First-principles data

According to HSE06+SOC, the interface of Si₀.₇₅Ge₀.₁₅₆₂₅Sn₀.₀₉₃₇₅ with Si₁₋ₓGeₓ (x = 0.125), coherently strained to (001)-oriented Si₀.₈₇₅Sn₀.₁₂₅ has a band offset CBM(second layer) − CBM(first layer) of -0.227 eV, a band offset VBM(first layer) − VBM(second layer) of 0.149 eV and a theoretical energy gap of the second layer of 0.746 eV.
At the DFT-r2SCAN level, La₂O₂Te (#139) shows a calculated density of 6.47 g/cm3, an energy above the convex hull of competing phases of -219 meV/atom and an E_coh of 6.46 eV per atom.
At the r2SCAN+rVV10 level, an Al(100)/NaF(100) junction shows a minimum interfacial distance of 1.89 angstrom and an interfacial dipole energy of 2.19 eV.
According to r2SCAN+rVV10, an AuSn₄(110)/ZrGeO₄(112) junction has a minimum interfacial distance of 2.13 angstrom and an interfacial dipole energy of -1.23 eV.
At the r2SCAN+rVV10 level, I4/mmm BaO2(110) on I-42d CuInSe2(101) shows an ideal work of separation (W_sep) of 0.453 J m⁻², a minimum interfacial distance of 1.91 angstrom and an interfacial dipole energy of -1.62 eV.
At the r2SCAN+rVV10 level, a Sr₃Ti₂O₇(001)/Sb₂Se₃(100) junction shows an ideal work of separation (W_sep) of 0.324 J m⁻², a minimum interfacial distance of 3.01 angstrom and an interfacial dipole energy of -0.564 eV.
At the DFT-r2SCAN level, ScPt₂Si (#63) shows a B0 of 189 GPa.
At the r2SCAN+rVV10 level, a Mo₂C(101)/Ba₂NF(0001) junction shows a minimum interfacial distance of 2.10 angstrom and an interfacial dipole energy of 1.61 eV.
According to r2SCAN+rVV10 with HSE06 band edges, MoSeS/WSTe bilayer (remark: unreliable, as it has next to no gap; this method failed a lab check: barrier for holes) has a band offset VBM(bottom layer) − VBM(top layer) of 1.43 eV.
At the r2SCAN+rVV10 with HSE06 band edges level, GaSe on SiH shows a band offset CBM(top layer) − CBM(bottom layer) of -0.700 eV.
According to r2SCAN+rVV10, a Cr₃Si(111)/Mg(0001) junction has an ideal work of separation (W_sep) of 2.80 J m⁻², a minimum interfacial distance of 2.72 angstrom and a work function difference (film minus the substrate) of 0.291 eV.
According to r2SCAN+rVV10 with HSE06 band edges, Fm-3m LaMg3(111) on Pn-3m SiC2N4(111) (remark: this method failed a lab check: a barrier's change between two metals on one substrate) has a Schottky barrier to the conduction band of 1.56 eV and a Schottky barrier to the valence band of 4.01 eV.
At the r2SCAN+rVV10 with HSE06 band edges level, Pd(001) on SrO-ended SrTiO3(001) (cubic perovskite structure) shows a Schottky barrier to the conduction band of 1.50 eV.
According to r2SCAN+rVV10, P-4m2 InGaP2(112) [zincblende (110)] on P63/mmc MoS2(0001) has an ideal work of separation (W_sep) of 0.271 J m⁻², a minimum interfacial distance of 3.28 angstrom and an interfacial dipole energy of -0.0548 eV.
At the r2SCAN+rVV10 with HSE06 band edges level, MoₓW₁₋ₓSe₂ (x = 0.75)/GaS bilayer (remark: this method failed a lab check: barrier for holes) shows a band offset VBM(bottom layer) − VBM(top layer) of -1.29 eV.
At the r2SCAN+rVV10 level, the Ag(110)/single-layer GaTe junction shows an unrelaxed W_sep of 0.627 J m⁻², a height of the monolayer above the substrate surface of 2.61 angstrom, a work function Φ of the contact of 4.13 eV and a shift of the vacuum level caused by the 2D overlayer of -0.208 eV.